VCs2Cl6 [Fm-3m] by Meep, on r2SCAN with the gap of HSE06 => wire-grid extinction ratio at 193 nm 15.0 dB, wire-grid transmittance at 193 nm 36 %
RbAgHfSe3 [Cmcm] by TASK => calculated excess of the least direct gap over the band gap in TASK 0.00 eV
YNb3O9 [Pmc21], (210) surface by r2SCAN => ionization potential 6.69 eV
Zn3Pd2Sr [P6/mmm] by r2SCAN+rVV10 => magnetic moment 0.00 μB/atom
Mg2RaSb2O8 [R-3] by r2SCAN => lattice thermal conductivity in its best direction at 300 K by the Boltzmann equation in r2SCAN 1.91 W/(m K)
Zn2CdTe3 [Cc] by HSE06 => calculated least direct gap 2.01 eV
ZrNb2Pd9 [I4/mmm] by r2SCAN => resistivity at 300 K of a square wire 8 nm wide in r2SCAN, with any correction for spin-orbit coupling 21.1 μΩ cm, Drude lifetime of the electrons at 300 K 24.3 fs, phonon-limited resistivity at 77 K by Ziman's formula in r2SCAN, with any correction for spin-orbit coupling 1.87 μΩ cm, plasma energy in r2SCAN 4.09 eV, rise of the phonon-limited resistivity with temperature at 300 K in r2SCAN, with any correction for spin-orbit coupling 0.360 % per K, ratio of the highest to the lowest resistivity by direction in r2SCAN, with any correction for spin-orbit coupling 2.92
Ga3Ti2Zr3 [P63/mcm] by r2SCAN => bulk modulus 118 GPa
Bi3InTe4 [R-3m] by r2SCAN+rVV10, with independent particles => film's extinction coefficient k at 193 nm 1.32, film's refractive index n at 193 nm 1.28
CaY4Hg2Te2 [Cmce] by r2SCAN+rVV10, with independent particles => film's extinction coefficient k at 193 nm 1.93, film's refractive index n at 193 nm 1.57
(110)-oriented MnZnSi2O6 surface [P21/c] by r2SCAN+U => surface energy 0.91 J/m2
O'3-sodium nickel oxide by Boltzmann equation in the hybrid HSE06 (remark: without scattering by spins) => ratio of the best direction's lattice thermal conductivity to the worst's at 300 K by the Boltzmann equation in HSE06 4.41, lattice thermal conductivity in its worst direction at 300 K by the Boltzmann equation in HSE06 7.56 W/(m K), mean lattice thermal conductivity in HSE06 at 300 K 17.53 W/(m K)